Calculated properties

diamond cubic Si (Fd-3m, no. 227), pair made of a monovacancy and the F interstitial (V_Si–F_i), charge -1, spin 1, about C3v symmetry, nucleus: Si with 4 Si at 2.35 to 2.36 Å, 3.89 Å from the atom with the most spin, mean of 3 alike
functional: DD-PBE0 on HSE06 geometries
site spin magnetisation (Voronoi-cell integration): 0.028 electrons